Task: estimate the r2SCAN result for the calcium manganese zinc germanide Ca$_{2}$MnZn$_{3}$Ge$_{4}$ (space group P$\bar{4}$m2).
Answer: ρλ figure of merit along the worst transport axis 992 ×10⁻¹⁶ Ω m²

Task: estimate the r2SCAN result for the yttrium hafnium arsenide YHfAs$_{2}$ (space group R$\bar{3}$m).
Answer: ρλ figure of merit along the worst transport axis 16.4 ×10⁻¹⁶ Ω m²

Q: What does r2SCAN give for the cerium titanium germanide CeTiGe (space group P4/nmm)?
A: The ρλ figure of merit along the worst transport axis is 21.2 ×10⁻¹⁶ Ω m² and the spin polarization of the current is -13 %.

Task: estimate the r2SCAN result for Zr6RhGa2 (space group P-62m).
Answer: ρλ figure of merit along the worst transport axis 21.3 ×10⁻¹⁶ Ω m²

Task: estimate the r2SCAN result for intermetallic Ti$_{2}$RuPt$_{5}$ (space group Pbam).
Answer: ρλ figure of merit along the worst transport axis 15.7 ×10⁻¹⁶ Ω m²

Q: What does r2SCAN give for intermetallic LiPt$_{2}$Al (space group I4/mmm)?
A: The ρλ figure of merit along the worst transport axis is 16.3 ×10⁻¹⁶ Ω m².

Q: What does r2SCAN give for intermetallic CaAuZn$_{2}$Sn (space group I4mm)?
A: The ρλ figure of merit along the worst transport axis is 13.6 ×10⁻¹⁶ Ω m².

Q: What does r2SCAN give for the yttrium titanium germanide Y$_{2}$Ti$_{3}$Ge$_{4}$ (space group P2$_{1}$/c)?
A: The ρλ figure of merit along the worst transport axis is 33.9 ×10⁻¹⁶ Ω m² and the spin polarization of the current is 14 %.

Task: estimate the r2SCAN result for the iron cobalt nickel nitride Fe$_{2}$CoNiN (space group P4/mmm).
Answer: ρλ figure of merit along the worst transport axis 12.6 ×10⁻¹⁶ Ω m² and spin polarization of the current -9 %

Q: What does r2SCAN give for the yttrium platinum boride Y$_{2}$Pt$_{5}$B (space group Cm)?
A: The ρλ figure of merit along the worst transport axis is 34.2 ×10⁻¹⁶ Ω m².

Task: estimate the r2SCAN result for the lanthanum cobalt arsenide LaCo$_{2}$As$_{2}$ (space group P4/nmm).
Answer: ρλ figure of merit along the worst transport axis 42.4 ×10⁻¹⁶ Ω m² and spin polarization of the current 30 %

Q: What does r2SCAN give for intermetallic ScMg$_{4}$Zr (space group Pmmm)?
A: The ρλ figure of merit along the worst transport axis is 23.9 ×10⁻¹⁶ Ω m² and the spin polarization of the current is -20 %.

Task: estimate the r2SCAN result for Sc4CO2N (space group I4/mmm).
Answer: ρλ figure of merit along the worst transport axis 19.9 ×10⁻¹⁶ Ω m²

Task: estimate the r2SCAN result for NbPd4Pt4 (space group I4/mmm).
Answer: ρλ figure of merit along the worst transport axis 10.4 ×10⁻¹⁶ Ω m²

Q: What does r2SCAN give for the magnesium ruthenium oxide MgRu$_{2}$O$_{6}$ (space group P321)?
A: The ρλ figure of merit along the worst transport axis is 341 ×10⁻¹⁶ Ω m² and the spin polarization of the current is 30 %.

Task: estimate the r2SCAN result for intermetallic SrPd$_{4}$Al$_{6}$ (space group P$\bar{6}$m2).
Answer: ρλ figure of merit along the worst transport axis 23.6 ×10⁻¹⁶ Ω m²